Computed values

With r²SCAN, we obtain for an In atom (bonded to 3 O and 1 H; to 4 O without the defect; 1.77 Å from the defect) at an O vacancy holding one H (charge +1; as H on metal; the missing O was bonded to 1 In, 1 Ga and 1 Zn; nearest metals In at 2.0 Å, Zn at 2.0 Å, Ga at 3.4 Å, In at 3.6 Å and Zn at 4.1 Å) in InGaZnO₄ (amorphous, low density, 4.75 g/cm³) (remark: not checked against measurements; a learned potential made the glass; without the cell's charged background, about 0.2 eV higher per unit of positive charge; with the core hole its sign may differ) an In 1s binding energy shift without final-state effects, relative to the In average in the defect-free film of 0.86 eV and a ΔE_B(In 1s, initial state) with respect to the same site in the defect-free cell of 0.43 eV.